We ran r2SCAN+rVV10 on an SnS-type monolayer of SnGeSe2 (Ge and Se above, Sn and Se below) (relaxed from a polar start) (remark: not checked against measurements) and found that its Z_eff per metal atom over its polar displacement is 4.7 e. When an SnS-type monolayer of PbSnSe2 (Sn and Se above, Pb and Se below) (after relaxation of an initially polar structure) is calculated with DFT-PBEsol (remark: not checked against measurements), the Z_eff per metal atom over its polar displacement is 5.5 e.